When SSeTe2Zn4 (space group I-4) is calculated with r²SCAN, the energy of formation is -0.7 eV/atom. When ordered Ta0.625Nb0.375Co (space group Cm) is calculated with r²SCAN+rVV10 (remark: doubtful: it includes the strain energy of another functional's geometry), the energy of formation is -0.1 eV/atom. When ordered CdSe0.25Te0.75 (space group Amm2) is calculated with r²SCAN, the energy of formation is -0.6 eV/atom. We ran SevenNet-l3i5 (machine-learned potential) on B3CCr8 (space group P422) and found that its energy of formation is -0.4 eV/atom. We ran r²SCAN on Cr3Si-type Mo3Si and found that its energy of formation is -0.3 eV/atom. In experiments on it, the formation enthalpy is -125.2 kJ/mol (single crystal, 298 K). When Ag2ClF2 (space group Fddd) is calculated with r²SCAN+D3(BJ)-ATM, the energy of formation is -1.0 eV/atom. When Ge4Nb4TaTi (space group P4/m) is calculated with PBEsol, the energy of formation is -0.5 eV/atom. We ran r²SCAN+D3(BJ)-ATM on MgSeTe7Zn7 (space group Pmm2) and found that its energy of formation is -0.6 eV/atom. We ran r²SCAN on Co8Ti (space group I4/mmm) (remark: doubtful: it includes the strain energy of another functional's geometry) and found that its energy of formation is -0.1 eV/atom. We ran PBEsol on C3NbTaV (space group P3m1) and found that its energy of formation is -0.6 eV/atom. We ran MS1 on ZrV5Ir2 (space group P-4m2) (remark: doubtful: it includes the strain energy of another functional's geometry) and found that its energy of formation is -0.5 eV/atom. When Au3In2Sn (space group P21/m) is calculated with MS-B86bl (remark: doubtful: it includes the strain energy of another functional's geometry), the energy of formation is -0.2 eV/atom.